Calculated properties

Ca3AsIBr2 (space group P4/mmm)
functional: r2SCAN meta-GGA
lattice constant a: 6.103 Å
lattice constant c: 5.888 Å
density: 3.648 g/cm³
mean distance to the nearest neighbour: 2.959 Å